Computed values

With RPBE+D4, we obtain for Cu substituting for Sc at the coincidence interface of Al3Sc(111) with two sheets of graphene (one solute atom per 0.87 nm², matched at 3:16 surface cells, rotated by 30°, graphene strained by 1.8% and 1.8%) (remark: the same calculation in r2SCAN missed its lab check; an idealized interface, with no sites tried inside the graphene) a Rice-Wang change in the work of separation per solute atom (negative if embrittling) (solute on the Al3Sc fracture surface) of 0.00 eV.
Calculations on gaseous SiHBrI (name: bromoiodosilyl radical) with binary-encounter-Bethe (BEB) theory on Hartree-Fock orbitals with an ωB97M-V threshold (remark: not checked against measurements) yield a total electron-impact ionization cross section at 70 eV of 12.5 Å², a total electron-impact ionization cross section at 100 eV of 11.5 Å², a total electron-impact ionization cross section at 200 eV of 8.37 Å², a total electron-impact ionization cross section at 500 eV of 4.60 Å² and a total electron-impact ionization cross section at 1000 eV of 2.71 Å².
With CCSD(T)//ωB97X-D3(BJ), we obtain for the MoBr⁻ + Cl dissociation channel of electron attachment to an isolated MoClBr molecule (remark: not checked against measurements) a thermochemical threshold energy at 0 K of 2.52 eV.
With TASK on r2SCAN geometries, we obtain for heavily B-doped diamond (Fd-3m, doping concentration 2.8 × 10²¹ cm⁻³, 1.56% of C lattice sites) (periodically repeated neutral dopants, lattice constants fixed at the undoped r2SCAN values, no SOC) (remark: the same calculation in HSE06 missed its lab check) a calculated change in the band gap (undoped host with as many holes in jellium) of 0.026 eV, an optical effective mass (undoped host with as many holes in jellium) of 0.466 m_e and a unscreened plasma energy (undoped host with as many holes in jellium) of 2.86 eV.
With HSE06-D3(BJ)//r2SCAN+rVV10, we obtain for the reaction Te (adatom) + Si (top layer) → Te (top layer) + Si (adatom) (an adatom's exchange into the top layer) on clean Si(001)-2×1, strained by −1.5% in its plane (2.29 nm² cell) (remark: not checked against measurements) a reaction energy of 0.76 eV.
Calculations on the gas-phase reaction ReO3Me + H2O → ReO3(OH) + CH4 with r2SCAN-D4//PBE0-D3(BJ) (remark: not checked against measurements; the barrier from the reactants' complex may be much higher) yield an activation enthalpy at 298 K (one step, from separated reactants) of 122.6 kJ/mol.
Calculations on the gas-phase ligand exchange B(CH3)3 + SiH2Cl2 → BCl(CH3)2 + SiH2ClCH3 with PW6B95-D3(BJ)//ωB97X-D3(BJ) (remark: not checked against measurements) yield an activation enthalpy at 298 K (from separated reactants, singlet path) of 152.0 kJ/mol.
With rev-vdW-DF2, we obtain for SiH2F* ⟶ SiH2* + F* at the Ni-terminated (100) facet of δ-phase Ni2Si (lattice constants b < a < c) a F-Si distance in the transition state (breaking bond) of 2.20 Å, a magnitude of the transition state's imaginary frequency (rigid slab) of 177 cm-1, a net Bader charge on the adsorbate in the transition state of -0.35 e and a zero-point correction to the forward barrier of -0.03 eV.